{"formula": "amorphous Ga2O3", "case": "Ga atom (bonded to 5 O at 1.88 to 2.04 Å), defect-free, quenched sample 1", "xc": "DFT (r2SCAN)", "remark": "such values missed their lab check; a learned potential made the glass; the sign means little, as η is near 1", "⁷¹Ga NMR quadrupolar coupling parameter C_Q [MHz]": -4.8, "EFG asymmetry parameter η": 0.98}